Simulation summary

- Pb4S3Se (Cmmm), neutral Se-site vacancy (V_Se), 32-atom simulation cell, with respect to the elemental phases: revTPSS (remark: doubtful: it includes the strain energy of another functional's geometry) formation energy 2.36 eV
- SrLaTi2O6 (Pmn2_1), neutral Sr-on-La antisite (Sr_La), 40-atom simulation cell, with respect to the elemental phases: MACE-MPA-0 (machine-learned potential) formation energy 0.21 eV
- Sc3C2Sb (P6_3/mmc), neutral Sb-site vacancy (V_Sb), 36-atom simulation cell, with respect to the elemental phases: GGA-PBEsol formation energy 1.35 eV
- Ga2Al2N3P (Cmm2), neutral Al-on-Ga antisite (Al_Ga), 32-atom simulation cell, with respect to the elemental phases: BEEF-vdW (remark: doubtful: it includes the strain energy of another functional's geometry) formation energy -1.44 eV
- Ga3B5N4As4 (Cm), neutral Ga-on-As antisite (Ga_As) (site 3 of 4), 32-atom simulation cell, with respect to the elemental phases: r²SCAN formation energy 0.91 eV
- BeNi2Si (P4/mmm), neutral Ni-on-Si antisite (Ni_Si), 32-atom simulation cell, with respect to the elemental phases: GGA-PBEsol formation energy 0.36 eV
- In3Ga3Al2N8 (Pm), neutral N-site vacancy (V_N) (site 2 of 8), 32-atom simulation cell, with respect to the elemental phases: PET-OMat-S (machine-learned potential) formation energy 2.45 eV
- Ba3Hf2ZrO9 (P-3m1), neutral Ba-site vacancy (V_Ba) (site 1 of 2), 45-atom simulation cell, with respect to the elemental phases: r²SCAN+D3(BJ)-ATM formation energy 9.77 eV
- Pd2CuSn (P4/mmm), neutral Cu-on-Sn antisite (Cu_Sn), 32-atom simulation cell, with respect to the elemental phases: PET-OMat-S (machine-learned potential) formation energy 0.72 eV
- Zr2VAl3 (R-3m), neutral Al-on-Zr antisite (Al_Zr), 24-atom simulation cell, with respect to the elemental phases: TM (remark: doubtful: it includes the strain energy of another functional's geometry) formation energy 0.90 eV
- Cd5Zn2Te7 (R3m), neutral Te self-interstitial (Te_i), 42-atom simulation cell, with respect to the elemental phases: PET-OMat-S+D3(BJ) (machine-learned potential) formation energy 1.38 eV
- InGa5As4Sb2 (P3m1), neutral As-on-Ga antisite (As_Ga) (site 2 of 5), 36-atom simulation cell, with respect to the elemental phases: HSE (remark: doubtful: it includes the strain energy of another functional's geometry) formation energy 1.99 eV
- AuCu5Sn5Bi (P1), neutral Au interstitial, 24-atom cell, from the pure elements: r²SCAN+SOC (remark: doubtful: it includes the strain energy of another functional's geometry) formation energy 0.54 eV
- InAlAsSb (Pmn2_1), neutral As-on-Al antisite (As_Al), 32-atom simulation cell, with respect to the elemental phases: r²SCAN formation energy 1.98 eV
- Cs3RbAu2P2 (Pm), neutral Au-on-Cs antisite (Au_Cs) (site 1 of 3), 32-atom simulation cell, with respect to the elemental phases: GGA-PBEsol formation energy 0.60 eV
- KMgH9C2O10 (P-1), neutral Li interstitial, 46-atom cell, from the pure elements: HSE formation energy 1.15 eV
- Li3TaO4 (P2/c), neutral Li-site vacancy (V_Li) (site 1 of 6), 48-atom simulation cell, with respect to the elemental phases: HSE (remark: doubtful: it includes the strain energy of another functional's geometry) formation energy 5.28 eV
- Sc4Ir3Ag (R-3m), neutral Ag-on-Ir antisite (Ag_Ir) (14-fold site), 32-atom simulation cell, with respect to the elemental phases: DFT-LDA (remark: doubtful: it includes the strain energy of another functional's geometry) formation energy 1.17 eV
- Y4ZnSe3 (I4/mmm), neutral Zn-site vacancy (V_Zn), 32-atom simulation cell, with respect to the elemental phases: SCAN+rVV10 (remark: doubtful: it includes the strain energy of another functional's geometry) formation energy 1.48 eV
- TaW3S4Se4 (Imm2), neutral Ta self-interstitial (Ta_i), 24-atom simulation cell, with respect to the elemental phases: rVV10 (remark: doubtful: the cells may differ in a second way, such as a distortion that only some of them made, so their differences needn't come from the stated change) formation energy 1.45 eV
- Hf2ZnC (R-3m), neutral Hf-site vacancy (V_Hf), 28-atom simulation cell, with respect to the elemental phases: HSE (remark: doubtful: it includes the strain energy of another functional's geometry) formation energy 5.17 eV
- NbMo2ReS8 (Imm2), neutral Nb interstitial, 24-atom cell, from the pure elements: r²SCAN (remark: doubtful: it includes the strain energy of another functional's geometry) formation energy 0.38 eV
- CdSn3Se4 (R-3m), neutral Sn-on-Se antisite (Sn_Se) (next to 6 Sn), 32-atom simulation cell, with respect to the elemental phases: PET-MAD-S 1.6 (machine-learned potential) formation energy 2.08 eV
- PbCdSeTe (P1), neutral Te self-interstitial (Te_i), 36-atom simulation cell, with respect to the elemental phases: HSE (remark: doubtful: it includes the strain energy of another functional's geometry) formation energy 0.62 eV